We ran PET-OMat-S (machine-learned potential) on ordered Al₀.₇₅Ga₀.₂₅N (space group Pm-3m) (at 3 GPa) (remark: without LO-TO splitting) and found that its top zone-centre optical mode is 668 cm⁻¹. We ran PBE+D3(BJ) on TaW₂MoS₈ (space group P-6m2) and found that its V/N is 17.7 Å^3/atom. We ran r2SCAN meta-GGA on YMnSi (space group P4/nmm) and found that its magnetic moment per atom is 0.65 Bohr magnetons per atom. When zinc blende ZnS (space group F-43m) (+1% biaxial strain in the (001) plane) is calculated with PBE0@PBE, the theoretical band-gap energy is 4.19 eV. Experimentally, unstrained ZnS (zincblende, F-43m) has a band gap of 3.7 eV (300 K).